Simulation summary

sX-LDA gives K₂HOCl (P2₁/m) ([001] axis strained uniaxially by +2%) a calculated band gap of 5.0 eV.
BEEF-vdW predicts that Ti₃Ir₂NiAl₃ (P-62m) (remark: without LO-TO splitting) has a highest zone-center phonon frequency of 362 cm⁻¹.